Simulation summary

Formula; Case; Theory; Remark; Oxygen 1s core-level binding energy minus its mean value in the film without defects [eV]
amorphous InGaZnO4 cooled from the melt at 270 K/ps; O atom (neighbours Zn at 1.97 Å (which has 4 O), Zn at 1.97 Å (4 O), Zn at 2.05 Å (4 O), In at 2.20 Å (6 O)), quenched sample no. 4, free of defects; HSE06 ΔSCF on r2SCAN geometries; "not checked against measurements; a learned potential made the glass"; -0.12